{"compound": "hcp Ru (20-21)[1-210] symmetric tilt grain boundary containing Mn", "system": "solute at its minimum-energy site, area per solute 0.72 nm²", "method": "DFT (r2SCAN)", "shortest Mn-Ru distance from the solute [Å]": 2.70, "Bader charge of the Mn solute [e]": 0.75, "Hirshfeld magnetic moment of the Mn solute [μB]": 3.59, "Voronoi volume of the Mn solute [Å³]": 14.9}